## Mn₂Co₄AlGe [R3̄m]
DFT (r2SCAN) results
rigidity modulus: 116 GPa
elastic modulus (E): 292 GPa
Poisson coefficient: 0.26
mass per unit volume: 8.10 g cm⁻³
B: 204 GPa
AU: 0.80

## SrRuIrAs2 [I-4m2]
DFT (r2SCAN) results
optical absorption per unit volume of a small spherical particle in water between 400 and 700 nm: 16 μm²/μm³
optical absorption per unit volume of a small spherical particle in water between 700 and 1350 nm: 5.3 μm²/μm³

## C₆H₁₈FeHgN₄Sb₂Se₅ [P1̄]
r²SCAN+rVV10 results
electron occupation of the 2p subshell per nitrogen atom: 3.7
nitrogen 2p band centre (filled states only, valence band top at zero): -6.86 eV
electron occupation of the 1s subshell per hydrogen atom: 0.6
hydrogen 1s band centre (filled states only, valence band top at zero): -7.05 eV
electron occupation of the 5d subshell per mercury atom: 10
mercury 5d band centre (filled states only, valence band top at zero): -7.07 eV

## Co₈RhS₈ [Fm3̄m]
DFT (r2SCAN) results
log-log slope of magnetic moment versus volume: 19.0
B: 113 GPa

## Fe₂Pd₆Ge [Fmmm]
DFT (r2SCAN) results
cell volume per atom: 14 Å3/atom

## C₁₃H₆O₄S₅ [Cm]
r²SCAN+rVV10 results
compression modulus: 13 GPa

## SrNiF5 [P212121]
r²SCAN+U shifted to the HSE06 gap results
static refractive index n(0): 1.66
electronic part of the relative permittivity (εel): 2.76
real part of the complex refractive index at 589 nm: 1.71
long-wavelength birefringence: 0.049
birefringence (λ = 589 nm): 0.070
Abbe number: 14

## CrB₃ [R3̄m]
DFT (r2SCAN) results
chromium electric field gradient (Vzz): -0.075 ×10²¹ V/m²
asymmetry parameter of the electric field gradient at Cr: 0.00
abs(CQ) for Cr: 0.270 MHz
position of the highest-frequency peak in the chromium NQR spectrum: 0.135 MHz
boron electric field gradient (Vzz): 0.94 ×10²¹ V/m²
asymmetry parameter of the electric field gradient at B: 0.17